Computed values

1. K3ZnF6 [P-1]: HSE03 lowest zone-centre optic mode frequency (negative when imaginary) 41.59 cm^-1